DFT results

Ag2Ge13O24 (space group P21/c) / DFT (r2SCAN) / magnetic moment per atom: 0.00 μ_B/atom
Al4Au3Pt3Zn2 (space group P-3m1) / revTPSS / magnetic moment per atom: 0.00 μ_B/atom
GaGe2Bi (space group I-42d) / r2SCAN+rVV10 / magnetic moment per atom: 0.00 μ_B/atom
BrMg2P7 (space group P-31m) / DFT (r2SCAN) / magnetic moment per atom: 0.00 μ_B/atom
Be4NaNbO7 (space group P63mc) / DFT (r2SCAN) / magnetic moment per atom: 0.00 μ_B/atom
Li2Zr3Ta2C4N2 (space group R-3m) / DFT (r2SCAN) / magnetic moment per atom: 0.00 μ_B/atom
Al6Ca4Mg31 (space group P321) / DFT (r2SCAN) / magnetic moment per atom: 0.00 μ_B/atom
MnNb11Si24 (space group C222) / DFT (PBEsol) / magnetic moment per atom: 0.00 μ_B/atom
HgI32K24Mg3 (space group Pm-3m) / r2SCAN+rVV10 / magnetic moment per atom: 0.00 μ_B/atom
AlLiP2S6 (space group C2) / r2SCAN+rVV10 / magnetic moment per atom: 0.00 μ_B/atom
Co24OsPt23 (space group Cm) / DFT (r2SCAN) / magnetic moment per atom: 1.19 μ_B/atom
ordered Hf0.2Ti0.8Ni3 (space group P63/mmc) / DFT (r2SCAN) / magnetic moment per atom: 0.00 μ_B/atom
B7F12Hf2N7Rb4 (space group P1) / DFT (r2SCAN) / magnetic moment per atom: 0.00 μ_B/atom
Ba2La12Ni16Sb3Sn29Sr2 (space group Cmm2) / DFT (PBEsol) / magnetic moment per atom: 0.00 μ_B/atom
GdLaO5Si (space group P21/c) / DFT (r2SCAN) / magnetic moment per atom: 0.00 μ_B/atom
Rb2TiO3 (space group P-1) / DFT (r2SCAN) / magnetic moment per atom: 0.00 μ_B/atom
AsBaCu2O5 (space group P212121) / DFT (r2SCAN) (remark: the magnetic order is undecided) / magnetic moment per atom: 0.11 μ_B/atom
BPd3 (space group P6322) / DFT (r2SCAN) / magnetic moment per atom: 0.00 μ_B/atom
geikielite (MgO3Ti) / r2SCAN+U / magnetic moment per atom: 0.00 μ_B/atom
Bi6C20In7Pb6TeTi8TlZr28 (space group Cm) / DFT (r2SCAN) / magnetic moment per atom: 0.00 μ_B/atom
K6Nb5O28V5 (space group P31m) / DFT (r2SCAN) / magnetic moment per atom: 0.00 μ_B/atom
wulfenite (MoO4Pb) (space group I41/a) / hybrid DFT (HSE06) / magnetic moment per atom: 0.00 μ_B/atom
As2SiZn (space group P-4m2) / DFT (r2SCAN) / magnetic moment per atom: 0.00 μ_B/atom
ordered Cd0.5Zn0.5P2 (space group Pc) / DFT (r2SCAN) / magnetic moment per atom: 0.00 μ_B/atom